{"compound": "C6F4I2", "space_group": "P2_1/c", "system": "ε_biax = +2% in the (001) plane", "method": "HSE06+D3", "theoretical smallest direct gap [eV]": 3.977}
{"compound": "Sc2CI2", "space_group": "R-3m", "system": "R-3m symmetry prior to optimization", "method": "HSEsol", "theoretical smallest direct gap [eV]": 1.868}
{"compound": "Ag2CaCl4", "space_group": "C2/m", "system": "on the lattice of Ag2CaBr4", "method": "HSE06", "theoretical smallest direct gap [eV]": 3.782}
{"compound": "TlHBr2", "space_group": "I4/mcm", "system": "+1.5% shear strain between [110] and [001]", "method": "PBEsol", "theoretical smallest direct gap [eV]": 2.052}
{"compound": "cyanogen (C2N2)", "space_group": "Pbca", "system": "ε_biax = -1% in the (001) plane", "method": "LDA", "theoretical smallest direct gap [eV]": 4.772}
{"compound": "alpha-SrSiO3", "space_group": "C2/c", "method": "LDA", "theoretical smallest direct gap [eV]": 4.673}
{"compound": "SnPb5S3Te3", "space_group": "P3m1", "system": "uniaxial strain ∥ [0001]: -1.2%", "method": "HSE06", "theoretical smallest direct gap [eV]": 0.717, "energy relative to the unstrained cell [meV/atom]": 0.681, "uniaxial stress, positive in tension [GPa]": -0.590}
{"compound": "SrCsP", "space_group": "P4/nmm", "method": "B3LYP", "theoretical smallest direct gap [eV]": 2.470}
{"compound": "ilmenite CdSnO3", "space_group": "R-3", "system": "-1% uniaxial strain along [11-20]", "measured": "unstrained CdSnO3 (ilmenite, R-3): band gap 3.07 eV", "method": "LDA", "theoretical smallest direct gap [eV]": 1.090}
{"compound": "pyrite-type MgSe2", "space_group": "Pa-3", "method": "r2SCAN+D3(BJ)", "theoretical smallest direct gap [eV]": 2.144}
{"compound": "CH7P7O4", "space_group": "Pc", "method": "LDA", "theoretical smallest direct gap [eV]": 1.502}
{"compound": "Bi2SrS4", "space_group": "R-3m", "system": "same cell size and shape as CaBi2S4", "method": "HSE06+D3(BJ)", "theoretical smallest direct gap [eV]": 1.575}
{"compound": "Hg2SO4", "space_group": "P2/c", "system": "-0.8% uniaxial strain along [010]", "method": "LDA", "theoretical smallest direct gap [eV]": 2.446}
{"compound": "Hf2TeSe6", "space_group": "P-31m", "method": "GW (G0W0@HSE06)", "theoretical smallest direct gap [eV]": 2.400}
{"compound": "cesium hexabromotantalate(V) (CsTaBr6)", "space_group": "R-3", "method": "DD-RSH-CAM", "theoretical smallest direct gap [eV]": 4.006}
{"compound": "Sr4TaSbN2O6", "space_group": "Amm2", "method": "DD-PBE0", "theoretical smallest direct gap [eV]": 4.451, "median energy of the optical transitions [eV]": 9.908}